{"compound": "amorphous indium gallium zinc oxide with an atomic ratio of In:Ga:Zn = 1:2:1", "system": "O atom (bonded to 1 In and 2 Ga at 1.83 to 2.21 Å), sample 5, generated by quenching, no defect introduced", "method": "r2SCAN with semicore states", "remark": "such values missed their lab check; a learned potential made the glass", "¹⁷O NMR quadrupolar coupling parameter C_Q [MHz]": 4.50}
{"compound": "amorphous indium gallium zinc oxide with an atomic ratio of In:Ga:Zn = 3:2:1", "system": "H atom (neighbours Zn at 1.85 Å (which has 3 O), In at 1.90 Å (4 O); nearest O at 2.71 and 2.71 Å) at an O vacancy holding one H (charge +1; as H on metal; the missing O was bonded to 1 In, 1 Ga and 2 Zn; nearest metals In at 2.0 Å, Zn at 2.1 Å, Zn at 2.3 Å, Ga at 2.5 Å and In at 3.6 Å)", "method": "LAK on r2SCAN geometries", "remark": "such values missed their lab check, which had only other elements; a learned potential made the glass; includes a lasting rearrangement of the glass", "²H quadrupole coupling constant C_Q [MHz]": 0.043, "asymmetry parameter η of the electric field gradient tensor": 0.22}
{"compound": "4H-SiC", "system": "Mg_Si–Mg_Si complex, 4H polytype, q = 0, S = 2, h and k sites of the Si sublattice, near-C1 symmetry", "method": "PBEsol on HSE06 geometries", "remark": "a state with opposed spins is lower; the ground state is unsure", "net unpaired spin on all carbon atoms combined [electrons]": 3.54, "net unpaired spin on all magnesium atoms combined [electrons]": 0.19, "net unpaired spin on all silicon atoms combined [electrons]": 0.27}
{"compound": "zinc-blende GaP", "space_group": "F-43m", "system": "Cd on Ga's site next to Mg on Ga's site, charge -1, spin 1/2, about Cs symmetry, nucleus: P with 3 Ga at 2.33 to 2.35 Å and 1 Cd at 2.52 Å, 3.92 Å from the atom with the most spin", "method": "DFT-HSE06", "spin-up minus spin-down electron count in the atom's Voronoi cell [electrons]": 0.143, "net s-electron spin within the atom's projector augmented-wave sphere [electrons]": 0.005, "p-projected spin magnetization within the atom's PAW sphere [electrons]": 0.086}
{"compound": "AlN", "space_group": "P63mc, no. 186", "system": "ordered alloy with Bi on 1 of 8 N sites, wurtzite-type, uncharged Al8N7Bi cell in space group P3m1, under pure shear stress along [-12-10] on (10-10), remaining stresses relaxed", "method": "DFT-PBEsol", "shear force per unit deformed area at 1.4% shear strain [GPa]": 1.06, "shear force per unit deformed area at 3.5% shear strain [GPa]": 2.61, "shear force per unit deformed area at 7% shear strain [GPa]": 4.96, "shear force per unit deformed area at 10.5% shear strain [GPa]": 6.72, "shear force per unit deformed area at 14% shear strain [GPa]": 7.55, "shear force per unit deformed area at 17.5% shear strain [GPa]": 7.97}
{"compound": "Ge–O bond cleavage in GeH2(GeH3)–OH (germanium cluster model) by HF in aqueous solution", "system": "3 additional explicit H₂O, etchant at 1 mol L⁻¹, associative reaction path", "method": "ωB97M-V/C-PCM//B3LYP-D4", "remark": "this method missed its lab check", "relative Gibbs energy of the post-reaction complex (25 °C, separated reactants as zero) [kJ/mol]": 9.8}
{"compound": "HF* on Si-terminated ZrSi2(021) (c < a < b)", "method": "r2SCAN+rVV10//rev-vdW-DF2", "remark": "the same calculation in rev-vdW-DF2 missed its lab check", "adsorption energy E_ads (negative = bound) [eV]": -0.50}
{"compound": "interstitial B in amorphous Ni55W45", "system": "largest-void insertion with ionic relaxation, mean of the per-site values", "method": "RPBE on r2SCAN geometries", "remark": "the same calculation in r2SCAN missed its lab check; a learned potential made the glass; single hops understate the barrier to diffusion", "lowest single-hop migration barrier [eV]": 1.23}
{"compound": "adsorbate-free Mo(110)", "system": "Cl atom (bonded to 3 Mo of the surface; one of 3 alike) of reacted SiMeCl3 (split into CH3Si (on Mo) and 3 × Cl (on Mo)), surface concentration Γ = 0.89 nm⁻²", "method": "r2SCAN on r2SCAN+rVV10 geometries", "remark": "other products may be lower", "ground-state Bader charge of Cl [e]": -0.65, "final-state partial charge on Cl from Bader analysis, including the charge of the core hole [e]": -0.13, "Bader electron gain ΔN of the adsorbate in response to core ionization (overestimates the transferred charge)": 0.55, "initial-state ΔBE(Cl 2p3/2) range across like atoms (max − min) [eV]": 0.20}
{"compound": "hexagonal La2O3", "space_group": "P-3m1", "system": "Hf on La's site next to a vacancy of La, charge -2, on the O site with 4 La at 2.37 to 2.45 Å", "method": "DFT-r2SCAN", "Bader charge on a single La atom at 4.7 Å from the defect centre [e]": 2.08, "Bader charge on a single O atom at 4.8 Å from the defect centre [e]": -1.42, "Bader charge on a single O atom at 4.9 Å from the defect centre [e]": -1.42, "Bader charge on a single La atom at 5.2 Å from the defect centre [e]": 2.08, "Bader charge on a single O atom at 5.3 Å from the defect centre [e]": -1.34, "Bader charge on a single La atom at 5.5 Å from the defect centre [e]": 2.08}
{"compound": "Al(Me-amd)(C2H5)* on Al-terminated NiAl(100)", "system": "Me-amd: N,N'-dimethylacetamidinate", "method": "rev-vdW-DF2", "shortest adsorbate-surface Al-Al bond length [Å]": 2.59, "shortest interfacial N–Al bond, adsorbate N to surface Al [Å]": 1.98, "shortest interfacial C–Al bond, adsorbate C to surface Al [Å]": 2.12, "Al–C bond length in the adsorbate [Å]": 1.99, "longest C-C bond length in the adsorbate [Å]": 1.54, "Al–N bond length in the adsorbate [Å]": 2.02}
{"compound": "aqueous conversion of [Co(C6H15NO3)(H2O)2]²⁺ (distorted octahedral, quartet, ligand bound by 3 alcohol OH and 1 amine N, protonated at coordinated alcohol O ×3) to [Co(C6H15NO3)(H2O)3]²⁺ (octahedral, quartet, ligand bound by 2 alcohol OH and 1 amine N, protonated at alcohol O and coordinated alcohol O ×2)", "system": "balanced by liquid water; ligand, in any protonation state: triethanolamine", "method": "r2SCAN-D4/SMD//B3LYP-D4 with no outer waters", "remark": "not checked against measurements", "standard Gibbs energy change at 25 °C [kJ/mol]": 9.4}
{"compound": "C on O's site with added H near the interface of amorphous HfO2 on amorphous InGa3Zn2O8", "system": "0.1 Å into the amorphous HfO2 from interface 1", "method": "HISS", "remark": "one site in one model; a metastable level in HSE06; the glass itself may hold the carrier; the passivant doesn't stay bonded at the defect; includes a wider rearrangement of the stack; its depth differs with its charge; the same calculation in HSE06 missed its lab check", "thermodynamic charge-state transition energy (+4/+3) measured from the valence band top of amorphous InGa3Zn2O8 [eV]": 3.29}
{"compound": "amorphous indium gallium zinc oxide with an atomic ratio of In:Ga:Zn = 5:1:3", "system": "O atom (bonded to 3 In and 1 Zn; 3.10 Å from the defect) at an O vacancy holding one H (charge +1; as H on metal; the missing O was bonded to 3 In and 1 Zn; nearest metals Zn at 1.9 Å, In at 2.1 Å, In at 2.2 Å, In at 2.8 Å and Zn at 3.0 Å)", "method": "LAK on r2SCAN geometries", "remark": "such values missed their lab check; a learned potential made the glass", "¹⁷O NMR quadrupolar coupling parameter C_Q [MHz]": 2.30}
{"compound": "TaSi2", "space_group": "P6222, no. 180", "system": "Zr diffusing by the vacancy mechanism, substitutional on the Ta site, paired with a Ta vacancy, chemical potentials limited by the elemental phases or spontaneous vacancy formation, competing compounds neglected", "method": "RPBE on r2SCAN geometries", "remark": "the same calculation in r2SCAN missed its lab check; an upper bound; diffusion in real samples may be far faster", "activation energy for diffusion including vacancy formation in the tantalum-rich limit [eV]": 8.27, "activation energy for diffusion including vacancy formation in the silicon-rich limit [eV]": 6.93}
{"compound": "baddeleyite-type HfO2", "system": "v_Hf–W_Hf complex, total magnetic moment 2 μB for q = +2 and 1 μB for q = +1", "method": "DD-r2SCAN", "remark": "the same atoms are lower as another defect; the pair isn't bound at some charges; such values missed their lab check", "Eem for electron capture at q = +2 (vertical, if radiative) [eV]": 3.49}
{"compound": "bromellite (BeO)", "system": "B_Be defect, charge state -3, C1 symmetry", "method": "DFT-r2SCAN", "B–O bond length at the defect [Å]": 1.373, "net integrated spin magnetization [μ_B]": 0}
{"compound": "θ-Al2O3", "space_group": "C2/m, no. 12", "system": "N_O–F_O complex, charge -1, spin 1/2, on the O site with 3 Al at a mean 1.83 Å and the O site with 4 Al at a mean 1.93 Å, about C1 symmetry, nucleus: F with 2 Al at 1.82 to 1.89 Å, part of the defect, 1.82 Å from the atom with the most spin", "method": "DD-PBE0 on HSE06 geometries", "remark": "this charge is never the stable one", "¹⁹F isotropic hfc constant [MHz]": 988, "anisotropic hf coupling A_aniso of ¹⁹F (A∥ = A_iso + 2A_aniso) [MHz]": 55.6, "spin-up minus spin-down electron count in the atom's Voronoi cell [electrons]": 0.082}
{"compound": "a rearranged form of amorphous SiO2 with free OH, after adsorbing 4.1 HF per nm²", "system": "1.45 nm² cell", "method": "r2SCAN+rVV10", "remark": "a rebuilt layer, which a real surface needn't reach; one patch of a glass that a learned potential made", "⟨q_Bader⟩ before modification, lifted surface O bonded to 2 added H [e]": -1.67, "average Bader charge after modification on lifted surface O bonded to 2 added H [e]": -1.21}
{"compound": "Cl_i in a-InGaZnO4", "system": "at a site where it rests at charge -1 as a chloride ion, with Cl bonded to Zn at 2.39 Å, Ga at 2.57 Å, In at 2.57 Å, Fermi level at the conduction band minimum, against ½Cl2", "method": "HSE06 (relaxed in HSE06)", "remark": "a learned potential made the glass; not checked against measurements; one site in one model", "ΔEf (charge -1) [eV]": 0.20}
{"compound": "otherwise H-terminated Ge(001)-(2×1)", "system": "reaction SbH3(g) → SbH2* + H* (dissociative adsorption; SbH2 goes to the Sn atom and H to the Ge atom) at the two atoms of one dimer (bare Ge and bare Sn), 2.56 nm² simulation cell", "method": "rev-vdW-DF2//r2SCAN+rVV10", "remark": "not checked against measurements; one fragment hasn't reached its own site; other bonds change too", "energy of reaction, from isolated reactants to product [eV]": -1.28}
{"compound": "aqueous reaction of H2PO4⁻ with the borosilicate glass model cluster Si(OH)3-OB(OH)3⁻ to break the Si-O bond", "system": "3 additional explicit H₂O, etchant at 1 mol L⁻¹, associative reaction path", "method": "PBE0-D3(BJ)/SMD//B3LYP-D4", "remark": "this method missed its lab check; continuum solvation is poor at so high a charge", "activation free energy at 25 °C (largest rise from the reactants or any earlier minimum) [kJ/mol]": 55.2, "per-bond log10 TST rate (rate in s⁻¹) for 1 M etchant at T = 25 °C": 3.1}
{"compound": "reaction Rh(acac)(cod)* → Rh(cyclo[CH2CH2CHCHCH2CHCHCH])(acac)* + H* on Rh(111) precovered with 4.5 C2H5 per nm²", "system": "1.57 nm² cell, acac: acetylacetonate, cod: 1,5-cyclooctadiene", "method": "harmonic transition-state theory on r2SCAN+rVV10//rev-vdW-DF2", "remark": "the same calculation in rev-vdW-DF2 missed its lab check on clean surfaces' barriers; any barrier to entering the layer is left out; the slab's lower magnetic state isn't used; may be too fast, as any rise to the separated fragments isn't counted", "log10 of the reactive sticking coefficient at 300 °C, neglecting site blocking by the layer": -2.5}
{"compound": "near-interfacial V_O defect with one H atom added, a-HfO2 on a-SiO2", "system": "in the amorphous SiO2, 0.8 Å away from interface 1", "method": "DFT-HSE06", "remark": "one site in one model", "spin-only total magnetic moment of the supercell, charge state +1 [μ_B]": 0.00, "nearest-neighbor distance of the H atom, to Si, charge state +1 [Å]": 1.466, "atomic charge of H in the intrinsic atomic orbital basis, charge state +1 [e]": -0.22}
{"compound": "exchange reaction Sn(C2H5)Cl3(g) + Zn(C2H5)2(g) → Sn(C2H5)2Cl2(g) + Zn(C2H5)Cl(g)", "method": "ωB97X-D3(BJ)", "ΔrS(298 K, 1 bar) [J/(mol K)]": -18.6, "zero-point energy correction to the reaction enthalpy [kJ/mol]": 3.5}
{"compound": "Ag substituting for Al at the (112)[1-10] symmetric tilt grain boundary in θ-CuAl2", "system": "1.21 solute atoms per nm²", "method": "DFT-r2SCAN", "remark": "may include another fault beside the boundary; a lower structure may exist", "shortest Ag–Cu interatomic distance [Å]": 2.67, "shortest Ag–Al interatomic distance [Å]": 2.70, "change in grain boundary normal expansion with respect to the clean boundary [Å]": 0.00}
{"compound": "Al3Zr", "space_group": "I4/mmm, no. 139", "system": "free-standing 1.22 nm thick (101) film, D0_23 structure, 25-layer slab, both surfaces Al-terminated, cut plane 0.49 Å above the next Al layer, T = 300 K, current along [010]", "method": "RPBE on rescaled r2SCAN geometries", "remark": "not checked against measurements", "ballistic-limit G/W [G₀/nm]": 6.22, "ballistic Landauer conductance per cross-sectional area G/A [×10¹⁵ S/m²]": 0.392, "bulk-normalized ballistic conductance per area": 0.916, "CRTA conductivity divided by the bulk value at identical τ": 0.382}
{"compound": "Si3Ge:Pb (P-4m2, [Pb] = 3.8×10²⁰ cm⁻³, 1.04% of Si sites)", "system": "ordered alloy host, neutral periodic dopants, site surrounded by 2 Si and 2 Ge, undoped r2SCAN lattice kept, Wyckoff site symmetry mm2, no SOC", "method": "LAK on r2SCAN geometries", "remark": "not checked against measurements; another form is close in energy, and other methods may prefer it", "calculated eigenvalue gap between occupied and empty bands of the doped system on the k-mesh used [eV]": 0.872}
{"compound": "gaseous Rh(NMe2)2", "system": "name: bis(dimethylamido)rhodium", "method": "B2GP-PLYP-D3(BJ)//ωB97X-D3(BJ)", "remark": "not checked against measurements; a ground state's spin is unsure; this method's vertical and adiabatic electronic energies are in an impossible order, so at least one is poor", "EA (adiabatic) [eV]": 0.86}
{"compound": "dissociation of adsorbed SiH2Cl2 into SiH2Cl* and Cl* on the Co/Si-terminated (100) surface of CoSi at an EtCp precoverage of 1.9 nm⁻²", "system": "periodic surface cell of 1.56 square nanometres", "method": "harmonic transition-state theory on RPBE//rev-vdW-DF2", "remark": "the barrier may be too high, as the path starts above the reactants' lowest state", "log10(k_rev/s⁻¹) at 300 °C, per site at unit coverages": 6.0, "log10 of the reactive sticking coefficient at 300 °C, neglecting site blocking by the layer": -4.4}
{"compound": "WSi2", "space_group": "I4/mmm, no. 139", "system": "interstitial P diffusion, the diffusing phosphorus pushes a host silicon atom off its site and takes its place along the way", "method": "PBEsol on rescaled r2SCAN geometries", "remark": "not checked against measurements; reaching this path from the most stable site may cost more", "classical energy barrier to three-dimensional migration (no ZPE) [eV]": 1.29, "migration energy Em for three-dimensional diffusion including r2SCAN ZPE [eV]": 1.28}
{"compound": "TiSi2", "space_group": "Cmcm, no. 63", "system": "interstitial Mg diffusion, a < c < b", "method": "PBEsol on r2SCAN geometries", "remark": "not checked against measurements", "migration energy along [100] [eV]": 1.28, "Em in the (010) plane [eV]": 1.40, "3D migration barrier [eV]": 1.87, "formation energy of the highest transition state for Mg migration, referenced to bulk Mg [eV]": 6.27}